{"compound": "ZrTi3O8", "space_group": "C222", "method": "GGA-PBEsol", "mean distance from Zr to its 6 nearest neighbours [Å]": 2.065}